Calculated properties

Calculations on a surface Hf atom (bonded to 6 O; 1.7 Å below the adsorbate-free surface's top heavy atom) beside reacted SiMe3Cl (split into C3H9Si (on N) and Cl (on Hf)) on aminated m-HfO2(001) with 3.8 bridging NH2/nm² and 3.8 bridging OH/nm² (surface concentration Γ = 0.95 nm⁻²) with PBEsol ΔSCF on r²SCAN+rVV10 geometries (remark: its lab check passed, but had no case like this; the surface is metastable, as it has a lower form; other products may be lower; less sure for a transition metal in a compound) yield a core-level Hf 4f7/2 binding-energy shift (relative to the substrate's own line) of 0.06 eV.